Within PBEsol, tetragonal CrTiZrN<sub>3</sub> (I4mm) is found to have a density of states within about 0.2 eV of the Fermi energy of 0.372 states/eV per atom, a spin polarization P close to the Fermi level of -1.05 %, a polycrystalline shear modulus in the Voigt-Reuss-Hill approximation of 152.1 GPa, a Young's modulus (Voigt–Reuss–Hill average) of 380.2 GPa, an elastic stiffness constant C<sub>11</sub> of 468.6 GPa and an elastic stiffness constant C<sub>12</sub> of 174.4 GPa. Within LDA, a neutral Vac<sub>Mg</sub> center in rhombohedral BaMgS<sub>2</sub>O<sub>8</sub> (R-3) (48-atom supercell) is found to have a computed widest band gap in the vicinity of the Fermi level of 5.982 eV and a computed HOMO-LUMO energy gap ΔE<sub>HL</sub> of 0.000 eV. A 2D sheet of rhombohedral SrGe<sub>2</sub>As<sub>2</sub> (R-3m) (layer number N = 1) was studied in rev-vdW-DF2, where its computed VBM–CBM gap equals 0.62 eV. The (110) facet of tetragonal Ni<sub>4</sub>CuAl<sub>3</sub> (P4/mmm) (4.1-Å-thick slab) was studied in HSE06 (remark: doubtful: it includes the strain energy of another functional's geometry), where its E<sub>surf</sub> equals 1.72 J/m2. monoclinic CoRuAg<sub>3</sub>Cu<sub>3</sub> (P2/m) was studied in PBEsol, where its ρ<sub>calc</sub> equals 10.30 g cm⁻³, its mean NN distance equals 2.615 Å, its unit-cell edge length a equals 4.654 Å, its b equals 2.652 Å, its unit-cell edge length c equals 17.67 Å and its conventional unit-cell parameter β equals 94.99 °. The (110) facet of cubic NaSrAs (F-43m) (10.1-Å-thick slab) was studied in HSE06, where its ionization potential (IP) equals 3.89 eV. A sheet of HfS2Cl2 was studied in PBEsol, where its electron affinity equals 4.28 eV. A N<sub>O</sub> center in hexagonal Sc<sub>3</sub>ZnO (P6<sub>3</sub>/m) (1 in every 6 substituted) was studied in SOGGA11 (remark: doubtful: it includes the strain energy of another functional's geometry), where its energy of substitution equals 1.44 eV. Within HSE06, the (10-10) facet of hexagonal Zr<sub>2</sub>Ge (P-62m) (12.8-Å-thick slab) is found to have a density of states within about 0.2 eV of the Fermi energy of 0.570 states/eV per atom. Within HSE06, the (11-20) facet of trigonal In<sub>3</sub>AlN<sub>3</sub>P (P3m1) (8.9-Å-thick slab) is found to have a computed minimum direct band gap of 0.780 eV. The (100) facet of tetragonal Cu<sub>2</sub>InFeSe<sub>4</sub> (I-42m) (8.5-Å-thick slab) was studied in r²SCAN, where its computed VBM–CBM gap equals 0.00 eV. Within HSE12s, a sheet of Sn2InSbTe5 (Cmc21) (1 layer) is found to have a computed VBM–CBM gap of 0.93 eV. Within PBEsol, a neutral Se-on-Te antisite (next to 2 Mo and 1 W) in a sheet of WMo2Se3Te3 (27-atom cell, from the pure elements) is found to have a ΔE<sub>f</sub> of -0.72 eV. Within LDA, the (001) facet of tetragonal La<sub>4</sub>Zn<sub>2</sub>O (I4/mmm) (14.6-Å-thick slab) (remark: doubtful: it includes the strain energy of another functional's geometry) is found to have an E<sub>surf</sub> of 0.79 J/m2. Within vdW-DF-cx, the (110) facet of tetragonal Sc<sub>2</sub>RuSn (P4/mmm) (9.1-Å-thick slab) is found to have a work function of 4.07 eV. Within LDA, cubic Sc<sub>6</sub>Ga<sub>2</sub>O (Fm-3m) is found to have a bulk modulus B<sub>0</sub> of 91 GPa. Within PBEsol, the (110) facet of tetragonal ordered Ta<sub>0.5</sub>Nb<sub>0.5</sub>Mo (P4/mmm) (6.8-Å-thick slab) is found to have a work function of 4.69 eV. Within rMS-RPBEl, the (11-20) surface of In3Al2N2P3 (R3m) (5.7 Å film) (remark: doubtful: it includes the strain energy of another functional's geometry) is found to have an E<sub>surf</sub> of 0.75 J/m2. Within r²SCAN, a neutral Vac<sub>Pt</sub> center (next to 8 Al and 2 Cu) in tetragonal RuPt<sub>2</sub>CuAl<sub>8</sub> (P422) (24-atom supercell) is found to have an average outward displacement of the defect's nearest neighbors of -0.059 Å and a displacement d<sub>max</sub> of the most displaced host atom of 0.105 Å. Within PET-MAD-S 1.6 (machine-learned potential), cubic Sc<sub>6</sub>Ge<sub>2</sub>N (Fm-3m) is found to have a polycrystalline shear modulus in the Voigt-Reuss-Hill approximation of 34.92 GPa, a Young's modulus (Voigt–Reuss–Hill average) of 92.73 GPa, an elastic stiffness constant C<sub>11</sub> of 117.6 GPa, an elastic stiffness constant C<sub>12</sub> of 75.88 GPa, an elastic stiffness constant C<sub>44</sub> of 49.30 GPa and a largest normal-mode wavenumber at the simulation cell's Brillouin-zone center of 507.1 cm^-1. Within MACE-MPA-0 (machine-learned potential), monoclinic Ni<sub>3</sub>Al<sub>2</sub>ZnGa (C2/m) is found to have an isotropic aggregate V<sub>S</sub> of 2.904 km s⁻¹ and a Debye temperature from elastic wave velocities of 406.6 K. TiNbMoAl2 (P-1) was studied in r²SCAN, where its density of states within about 0.4 eV of the Fermi energy equals 0.693 states/eV per atom and its ΔE<sub>mix</sub> vs. C2/m Ti<sub>2</sub>MoAl<sub>2</sub> and C2/m Nb<sub>2</sub>MoAl<sub>2</sub> equals 0.587 meV atom⁻¹. Within r²SCAN, a neutral H<sub>i</sub> center in monoclinic K<sub>2</sub>RuBr<sub>6</sub> (C2/m) (36-atom supercell) is found to have a cell spin magnetic moment of 7 Bohr magnetons and a maximum atom-resolved spin moment of 1.460 Bohr magnetons. Within r²SCAN, monoclinic Cu<sub>8</sub>LiZn<sub>5</sub> (C2/m) is found to have a mean Zn–neighbor distance (12 nearest neighbors) of 2.586 Å and a mean Li–neighbor distance (12 nearest neighbors) of 2.593 Å. The (100) surface of Pd4Ag3Ga (I4/mmm) (10.4 Å film) was studied in HSE06, where its computed VBM–CBM gap equals 0.00 eV. A 2D sheet of monoclinic TiHfTaSe<sub>6</sub> (Cm) (layer number N = 1) was studied in r2SCAN+D3(BJ)+SOC, where its work function equals 5.08 eV. Within LDA, a Pb<sub>Ca</sub> center in orthorhombic SrCaInN (Cmcm) (1 in every 8 substituted) (remark: doubtful: it includes the strain energy of another functional's geometry) is found to have an energy of substitution of 1.85 eV. Within r²SCAN, the (110) surface of TiMnRhCo (F-43m) (4.2 Å film) (remark: doubtful) is found to have a magnetization M of 1.14 μB/atom. SiGe2N4 (P21/m) was studied in HSE06@PBE, where its computed minimum direct band gap equals 4.513 eV. Within r²SCAN, P substituting for Se in MgZn5S5Se (P3m1) (1 in 4) (remark: doubtful: the moment doesn't fit the electron count, so bands are partly filled on this k-mesh) is found to have a computed widest band gap in the vicinity of the Fermi level of 1.873 eV and a computed HOMO-LUMO energy gap ΔE<sub>HL</sub> of 0.000 eV. Within r2SCAN+SOC, a neutral Vac<sub>Ge</sub> center (site 1 of 3) in triclinic Pd<sub>4</sub>PtNiGe<sub>3</sub> (P1) (27-atom supercell) is found to have a density of states within about 0.4 eV of the Fermi energy of 0.389 states/eV per atom. orthorhombic BeSiP<sub>2</sub> (Pmn2<sub>1</sub>) was studied in r²SCAN, where its cell volume per atom equals 16.7 Å^3/atom.